First-principles data

Formula; Space group; Theory; Elastic stiffness constant C45 [GPa]; Elastic stiffness constant C46 [GPa]; Elastic stiffness constant C56 [GPa]
triclinic CaSb2F12; P-1; r2SCAN+rVV10; 1.6; -3.9; 4.4